Calculated properties

Ga3AlN2P2 (Cm, no. 8) by DFT (PBEsol) -> lowest zone-center optical phonon frequency (negative if imaginary) 99.53 cm⁻¹
LiSbSeS (Cc, no. 9) by PET-OMat-S (machine-learned potential) -> Debye temperature derived from elastic moduli 206.2 K
BiSbCr2O6 (R3, no. 146) by DFT (PBE) (remark: doubtful: the gap is so narrow that the bands may be inverted) -> effective mass of electrons 1.29 m₀
YScInN3, (110) slab, ca. 10 Å thick, outermost yttrium exchanged for lanthanum by DFT (PBE) -> E_vac − E_VBM 2.90 eV
(001) nickel monoboride surface (Cmcm, no. 63), 7.5-Å-thick slab by DFT (PBE) -> surface energy σ 2.50 J/m^2
ZrTiN2 (C2/m, no. 12) by DFT-LDA -> density of states N(E) averaged over approximately E_F ± 0.4 eV 0.395 states/eV per atom
GeSi3 (P3m1), Mg substituting for Si (next to 1 Ge and 3 Si), 1 in 27 by DFT (PBEsol) (remark: doubtful) -> substitution energy E_sub 1.70 eV
Fe3CoB4 (Amm2, no. 38), neutral B vacancy (site 1 of 3), 24-atom supercell by DFT (PBEsol) -> average outward breathing displacement of the defect's nearest neighbours -0.022 Å, largest displacement magnitude among host-lattice atoms 0.049 Å